Simulation summary

compound	system	method	rise of the GeCl (at 17.99 fs) [Å]	rise of the GeCl (at 34.51 fs) [Å]	rise of the GeCl (at 57.57 fs) [Å]	rise of the GeCl (at 85.19 fs) [Å]	rise of the GeCl (at 113.01 fs) [Å]	rise of the GeCl (at 148.78 fs) [Å]
(100) face of Si0.5Ge0.5 with a dimer reconstruction of 2×1 periodicity and one chemisorbed chlorine per dimer atom	recoil ejection of GeCl from the surface, kick 25° from the outward normal at a random open azimuth to the group GeCl as a whole, which has 2 Ge-Ge and 1 Ge-Si bonds to the surface and whose Ge lies 2.05 Å below the highest atom, 1.22 nm² cell at 0 K, one trajectory after a recoil of 7.157 eV	r2SCAN molecular dynamics	0.570	1.02	1.53	2.04	2.51	3.04